orthorhombic Mo₇Ti in Cmmm, orthorhombic; PBEsol; bulk modulus B 260 GPa
BaHfF6 in R-3m; PBEsol; bulk modulus B 54 GPa
Ta3W2Co in P4/mmm; EAM (force field); bulk modulus B 199 GPa
monoclinic ordered Sc₀.₅In₀.₅YN₂ in C2/m, monoclinic; PET-OMat-S+D3(BJ) (machine-learned potential); bulk modulus B 168 GPa
orthorhombic AgSbSe in Pnma, orthorhombic; PBEsol; bulk modulus B 46 GPa
trigonal ordered ZrS₁.₅Te₀.₅ in P3m1, trigonal; rVV10; bulk modulus B 35 GPa
tetragonal GaCd₂CsSe₄ in I4̄2m, tetragonal; PBEsol; bulk modulus B 35 GPa
orthorhombic AlNiZr₂ in Pmm2, orthorhombic; HSE06; bulk modulus B 112 GPa
monoclinic ordered AgInZrTe₀.₅Se₂.₅ in Pm, monoclinic; PBEsol; bulk modulus B 35 GPa
Cd4ZnSe5 in I-4m2; PET-OMAD-S (machine-learned potential); bulk modulus B 53 GPa
tetragonal ordered Cd₀.₇₅Zn₀.₂₅Te in P4̄m2, tetragonal; PBEsol; bulk modulus B 44 GPa
rhombohedral Cd₄SnSe₂Te₃ in R3m, rhombohedral; r2SCAN; bulk modulus B 57 GPa
rhombohedral Zn₆CdS₇ in R3m, rhombohedral; PBE0; bulk modulus B 73 GPa
rhombohedral ordered Mg₀.₅Zn₀.₅Se in R3̄m, rhombohedral; PET-MAD-S 1.6 (machine-learned potential); bulk modulus B 71 GPa
monoclinic MoNbTaSi₆ in P2, monoclinic; PET-MAD-S 1.6 (machine-learned potential); bulk modulus B 177 GPa
InN in F-43m; r2SCAN; bulk modulus B 140 GPa; vs measured: InN (wurtzite, P63mc): bulk modulus = 140 GPa (X-ray)
LiBrF4 in I-4; PBEsol; bulk modulus B 8 GPa
hexagonal CoIrTa in P6₃/mmc, hexagonal; r2SCAN; bulk modulus B 300 GPa
orthorhombic Ga₄Zn₂InMgBa₂ in C222, orthorhombic; MACE-MPA-0 (machine-learned potential); bulk modulus B 40 GPa
monoclinic NbAlO₄ in P2/c, monoclinic; MACE-MPA-0+D3(BJ) (machine-learned potential); bulk modulus B 190 GPa
tetragonal NbW₂Ta₂ in I4mm, tetragonal; PBEsol; bulk modulus B 242 GPa
trigonal ordered ZnS₀.₂₅Se₀.₂₅Te₀.₅ in P3m1, trigonal; PET-MAD-S 1.6 (machine-learned potential); bulk modulus B 55 GPa
orthorhombic NbTa₂Ge₆ in C222, orthorhombic; SevenNet-l3i5 (machine-learned potential); bulk modulus B 144 GPa
cubic AlPtRuMn in F4̄3m, cubic; PBEsol; bulk modulus B 222 GPa